At the DFT-r2SCAN level, CsCa₂InCl₆ (R3, No. 146) shows a volume of 31.1 Å³/atom.
According to DD-PBE0, KNaNb₂O₆ (Pm, No. 6) (-1.5% biaxial strain in the (001) plane) has a theoretical band gap of 3.83 eV.
At the PET-OMat-S (machine-learned potential) level, CrMoSi3C5 (R3m) shows a formation energy of 0.15 eV/atom.
According to optB88-vdW, Sr₂PtH₄ (I4/mmm, No. 139) (+2% biaxial strain in the (001) plane, other dimensions held) (remark: without LO-TO splitting) has a highest zone-center phonon of 1978 cm-1.
According to DFT-PBEsol, Cs₃Rb₂AgSb₂ (R-3m, No. 166) has a formation energy of -0.41 eV/atom.
According to DFT-PBEsol, Sr₂ZnO₂I₂ (C2/m, No. 12) has an elastic Debye temperature of 208.0 K.
At the HSEsol level, Zr₂Nb₂CN (P2/m, No. 10) shows a volume of 14.7 Å³/atom.
According to GFN1-xTB (tight binding), Sn₇Ge₄Si (P3m1, No. 156) (+0.8% biaxial strain in the (0001) plane) has an energy relative to the unstrained cell of 0.915 meV/atom and a mean in-plane stress, positive in tension of 0.630 GPa.